When AlCo6Si (P4/mmm) is calculated with DFT-r2SCAN, the strain ε of the best symmetry-retaining coincidence lattice with InP(001) is 5.7 %, the minimum matching area on InP(001) within 2% lattice mismatch is 140 Å², the epitaxial strain on InP(001) (best simple symmetry-preserving lattice match) is 5.7 % and the ε_misfit on InP(001) (best simple lattice match) is 5.7 %.